Simulation summary

YAuSnSe3 in No. 62 / r2SCAN+rVV10 / Y 4d electron count per atom (filled states): 1.8 / Au 5d electron count per atom (filled states): 9.5 / centre of gravity of the occupied Au 5d states with respect to the top of the valence band: -4.28 eV / Sn 5s electron count per atom (filled states): 1.8 / centre of gravity of the occupied Sn 5s states with respect to the top of the valence band: -6.22 eV / Sn 5p electron count per atom (filled states): 1.9